Computed values

[r²SCAN] monoclinic hafnium oxide (P21/c), Au substituting for Hf (Au_Hf), defect charge of -3: Bader atomic charge at a single Hf site (distance to defect centre: 3.0 Å) = 2.60 e, partial charge q from Bader analysis of one O atom 3.4 Å away from the defect center, the lower in signed value of 2 types there = -1.37 e, mean net Bader charge of 2 oxygen atoms located 3.4 Å from the center of the defect (algebraically higher of 2 site types there) = -1.31 e, Bader atomic charge at a single Hf site (distance to defect centre: 3.5 Å) = 2.60 e, Bader atomic charge at a single Hf site (distance to defect centre: 3.6 Å) = 2.62 e, Bader atomic charge at a single Hf site (distance to defect centre: 3.7 Å) = 2.61 e